Calculated properties

We ran (RPA+rSE)@PBEsol//r²SCAN+rVV10 on the reaction HCl(g) → HCl(surface, split or whole) on 2×1-reconstructed Si0.5Ge0.5(100) surface, one H on each dimer atom, after it has adsorbed 3.3 HCl per nm² (1.23 nm² supercell) (remark: r2SCAN+rVV10 missed its lab check on metals; a rebuilt layer, which a real surface needn't reach; one random arrangement of the alloy) and found that its mean energy of reaction for building up this coverage from zero is -0.95 eV.

We ran r²SCAN-D4/SMD//B3LYP-D4 on Si–O bond cleavage in SiF3-OGa(OH)2(H2O) (gallium silicate cluster model) by HF with H3O⁺ in aqueous solution (extra explicit H2O: 3, etchant: 1 mol/L, preassociated, mechanism: associative) (remark: this method missed its lab check; the metal has fewer neighbors than in many solids, so may react far more easily than its film; the metal may hold too few waters; forms with a further bridge, which can be much lower, were left out) and found that its maximum Gibbs energy rise from the reactants or any minimum to a later transition state at 25 °C is 42.3 kJ/mol and its base-10 logarithm of the per-bond Eyring rate in s⁻¹ at 25 °C and a pre-associated etchant concentration of 1 mol L⁻¹ is 5.4.